First-principles data

According to GGA-PBEsol, SiO2 in P42/mnm (rutile-type structure, in tension along [001], other stresses relaxed) has a tensile Cauchy stress σ at a strain of 15% of 54.5 GPa. According to r²SCAN, CW in P-6m2 (WC-type structure, under a constant hydrostatic tension of 2 GPa, in tension along [2-1-10], other stresses relaxed, stress and strain counted from the hydrostatic state) has a tensile Cauchy stress σ at a strain of 15% of 58.4 GPa, a tensile Cauchy stress σ at a strain of 17.5% of 62.7 GPa, a tensile Cauchy stress σ at a strain of 20% of 65.8 GPa, a tensile Cauchy stress σ at a strain of 22.5% of 67.7 GPa, a tensile Cauchy stress σ at a strain of 25% of 67.9 GPa and a tensile Cauchy stress σ at a strain of 27.5% of 67.7 GPa. According to r²SCAN, SeZn in F-43m (in tension along [111], other stresses relaxed) has a tensile Cauchy stress σ at a strain of 13.6% of 10.3 GPa, a tensile Cauchy stress σ at a strain of 15% of 10.1 GPa and a tensile Cauchy stress σ at a strain of 17.5% of 8.68 GPa. According to r²SCAN, an ordered alloy formed by replacing 1 out of every 16 W atoms with In in W in Im-3m (neutral W15In cell of symmetry Pm-3m, in tension along [100], other stresses relaxed) has a tensile Cauchy stress σ at a strain of 1% of 3.65 GPa, a tensile Cauchy stress σ at a strain of 2.5% of 8.64 GPa, a tensile Cauchy stress σ at a strain of 5% of 15.6 GPa, a tensile Cauchy stress σ at a strain of 7.5% of 20.4 GPa, a tensile Cauchy stress σ at a strain of 10% of 22.9 GPa and a tensile Cauchy stress σ at a strain of 12.5% of 24.1 GPa.